Simulation summary

r2SCAN+rVV10 gives interstitial Ta in zinc-blende GaSb (F-43m) (remark: this charge state isn't settled) a Q_Bader(Ta), q = +1 of 0.81 e. RPA+rSE@PBEsol//r2SCAN+rVV10 predicts that H₂S at the mono-H-terminated Si(111) surface, one H per topmost Si (molecularly adsorbed at 0.87 per nm²) (remark: not checked against measurements) has an adsorbate binding energy Eb (more negative = stronger binding) of -0.12 eV. transition-state theory on r2SCAN+rVV10 gives the etch step *RhCl2 + *Cl → RhCl3(g) (the Rh is an adatom, and takes Cl from the terrace) on Rh(111) at a terrace loading of 4.0 Cl/nm² (cell area 0.99 nm²) (remark: not checked against measurements; a higher saddle may lie on the way; its electronic state is in doubt; r2SCAN+rVV10's magnetism here may be an artefact; the products lie above the transition state) a log10(k/s⁻¹) for barrier crossing at 25 °C of 7.4, a log10(k/s⁻¹) for barrier crossing at 250 °C of 9.6 and a log10(k/s⁻¹) for barrier crossing at 600 °C of 10.8. LAK on r2SCAN geometries gives an In atom (bonded to 6 O; 3.37 Å from the defect) at interstitial H (charge -1; as H on metal; nearest metals Zn at 1.7 Å, In at 1.8 Å, Zn at 3.0 Å, In at 3.2 Å and In at 3.3 Å) in amorphous InZnO_x (In/Zn = 2/1) (remark: such values missed their lab check, which had only other elements; a learned potential made the glass; usually not the lowest form at this charge) an indium-115 quadrupolar coupling C_Q of 197 MHz. transition-state theory on rev-vdW-DF2//r2SCAN+rVV10 predicts that MoO2Cl2 adsorbed on TiN(111) surface with a full O monolayer at bulk-continuation N sites, one in three O present as O-H (cell footprint 0.93 nm², gas pressure set to 10 Pa) (remark: not checked against measurements; crowded by its periodic images; the adsorbed molecule is an ion) has a log10 of the equilibrium fractional coverage by the intact molecule at 250 °C, ignoring reactions of -3.8. HSE06 predicts that a Cu-on-Hf substitution (Cu_Hf) in m-hafnia has a distance between Cu and its nearest neighbor O in the +3 charge state of 1.76 Å, a displacement of Cu from the lattice site in charge state +3 of 0.90 Å, a distance between Cu and its nearest neighbor O in the +2 charge state of 1.78 Å, a displacement of Cu from the lattice site in charge state +2 of 0.72 Å, a distance between Cu and its nearest neighbor O in the +1 charge state of 1.78 Å and a displacement of Cu from the lattice site in charge state +1 of 0.67 Å. r2SCAN+rVV10 gives a shorted capacitor of wurtzite Al0.67Sc0.33N (0001) between Pt(111) electrodes (8 cation planes thick, ordered alloy with zigzag chains of the rarer cation, fcc Pt strained to fit the film, abrupt single-domain model, with Si in place of all the outermost cations at its top interface, polarized away from the top interface, at the interface that the polarization points away from) (remark: not checked against measurements; the film reconstructed here) an interfacial separation (outermost film cations to first electrode plane) of 2.54 Å, a corrugation of the electrode plane nearest the film of 0.26 Å, an areal Bader charge density of the nearer half of the electrode of -2.54 e/nm², an average Bader charge per N atom in the film's outermost N layer of -2.10 e and a maximum N–cation rumpling at the film's termination (positive for N outward) of 0.30 Å. r2SCAN gives an O atom (of a hydroxyl; neighbours Ga at 1.89 Å (which has 4 O), Zn at 2.06 Å (4 O); H at 0.965 Å; 0.97 Å from the defect) at interstitial H (charge +1; as a hydroxyl; nearest metals Ga at 2.4 Å, Zn at 2.6 Å, Zn at 2.7 Å, Zn at 2.8 Å and Ga at 3.2 Å) in amorphous InGaZnO_x (In/Ga/Zn molar ratio 1/3/6) (remark: not checked against measurements; a learned potential made the glass; without the cell's charged background, about 0.2 eV higher per unit of positive charge; with the core hole its sign may differ) an O 1s binding energy shift without final-state effects, relative to the O average in the defect-free film of 0.94 eV and a ΔEB(O 1s, initial state) with respect to the same site in the defect-free cell of 1.30 eV.